Computed values

We ran LAK on r²SCAN geometries on an O atom (bonded to 4 In; 2.46 Å from the defect) at an O vacancy holding one H (charge +1; as H on metal; the missing O was bonded to 3 In and 1 Zn; nearest metals Zn at 2.1 Å, In at 2.1 Å, In at 2.6 Å, In at 2.8 Å and Ga at 3.0 Å) in amorphous InGaZnO4 (remark: such values missed their lab check; a learned potential made the glass; the structure isn't a minimum in HSE06) and found that its C_Q(¹⁷O) is -2.67 MHz.